According to r2SCAN meta-GGA, a (010) slab of AuAsTe (thickness: approx. 8 Å, indexing: ordered cell, substitution: Sb for outermost As) has an E$_{vac}$ − E$_F$ of 4.53 eV. According to r2SCAN meta-GGA, the (11-20) surface of Sc2AsSe (R-3m) (7.6 Å film) has an E$_{vac}$ − E$_F$ of 3.51 eV. At the HSE06 hybrid DFT level, the (100) surface of Pd8InAl2 (C2/m) (12.9 Å film) shows an E$_{vac}$ − E$_F$ of 4.37 eV. At the HSE06 hybrid DFT level, a (001) slab of Hf$_5$TaRu$_6$ (Immm, orthorhombic) (d$_{slab}$ = 13.6 Å) shows an E$_{vac}$ − E$_F$ of 4.35 eV. At the DFT (PBEsol) level, the $\mathrm{Cu_{Hg}}$ defect in a sheet of CdHgTe$_2$ (1 out of 8) (remark: doubtful) shows an E$_{vac}$ − E$_F$ of 5.05 eV. At the DFT-LDA level, a (001) slab of Zr$_2$Zn$_3$ (Cmcm, orthorhombic) (d$_{slab}$ = 4.2 Å) shows an E$_{vac}$ − E$_F$ of 3.31 eV. According to r2SCAN meta-GGA, a (110) slab of NbMo$_3$ (Fm$\bar{3}$m, cubic) (d$_{slab}$ = 4.5 Å) has an E$_{vac}$ − E$_F$ of 4.33 eV. According to DFT (PBEsol), a (10$\bar{1}$1) slab of WMoRu$_6$ (P$\bar{3}$m1, trigonal) (d$_{slab}$ = 8.3 Å) has an E$_{vac}$ − E$_F$ of 4.88 eV. According to r²SCAN+D3(BJ)-ATM, the neutral $\mathrm{Vac_{Ga}}$ defect (site 1 of 6) in a sheet of Ga$_6$Se$_5$S (36-atom supercell) (remark: doubtful) has an E$_{vac}$ − E$_F$ of 5.99 eV. According to DFT (PBEsol), a (001) slab of face-centered cubic Tm (d$_{slab}$ = 7.5 Å) has an E$_{vac}$ − E$_F$ of 2.71 eV. Experiment gives Tm (hcp, P63/mmc) a work function of 3.12 eV (thermionic). At the r2SCAN meta-GGA level, a (001) slab of FeCo$_4$Ni$_4$ (I4/mmm, tetragonal) (d$_{slab}$ = 3.5 Å) shows an E$_{vac}$ − E$_F$ of 4.64 eV. At the DFT (PBEsol) level, the (100) surface of Hf5N4 (I4/m) (10.6 Å film) shows an E$_{vac}$ − E$_F$ of 2.86 eV. At the HSE06 hybrid DFT level, a (001) slab of Rh$_8$Co (I4/mmm, tetragonal) (d$_{slab}$ = 5.6 Å) (remark: not the ground state; doubtful: the run may have ended in a false, metastable or unconverged electronic or spin state) shows an E$_{vac}$ − E$_F$ of 4.79 eV. According to DFT (PBEsol), a (100) slab of NaLi$_2$CrO$_4$ (I$\bar{4}$2m, tetragonal) (d$_{slab}$ = 12.5 Å) has an E$_{vac}$ − E$_F$ of 4.16 eV. At the HISS level, the (10-10) surface of BaPd2Ga (P63/mmc) (11.4 Å film) shows an E$_{vac}$ − E$_F$ of 3.05 eV. According to HSE06 hybrid DFT, the (010) surface of La6NO5 (C2/m) (10.9 Å film) has an E$_{vac}$ − E$_F$ of 2.76 eV. According to HSE06 hybrid DFT, a (001) slab of YNiIn$_2$ (Cmcm, orthorhombic) (d$_{slab}$ = 3.6 Å) has an E$_{vac}$ − E$_F$ of 3.80 eV. According to HSE06 hybrid DFT, a (110) slab of Ca$_5$Pd$_4$Ag (P4/mmm, tetragonal) (d$_{slab}$ = 9.9 Å) has an E$_{vac}$ − E$_F$ of 2.94 eV. At the HSE06 hybrid DFT level, a (100) film of Hf2TaSi2 (about 14 Å thick (on the ordered crystal's own axes), with Zr for the outermost Hf) shows an E$_{vac}$ − E$_F$ of 3.74 eV. At the r²SCAN+SOC level, the (11-20) surface of Ba2CaAu (R3m) (8.9 Å film) shows an E$_{vac}$ − E$_F$ of 2.30 eV. At the r2SCAN meta-GGA level, the (110) surface of Mg4Sc3Ag (P4/mmm) (12.3 Å film) shows an E$_{vac}$ − E$_F$ of 3.82 eV. According to r2SCAN meta-GGA, a (110) slab of V$_2$Mo (I4/mmm, tetragonal) (d$_{slab}$ = 12.8 Å) has an E$_{vac}$ − E$_F$ of 4.77 eV. According to r²SCAN+SOC, the (100) surface of Mg3Rh2Zn4 (C2/m) (16.6 Å film) has an E$_{vac}$ − E$_F$ of 3.82 eV. At the r2SCAN meta-GGA level, a 2D sheet of Ti$_2$PS$_2$ (R$\bar{3}$m, rhombohedral) (1-layer) shows an E$_{vac}$ − E$_F$ of 5.69 eV.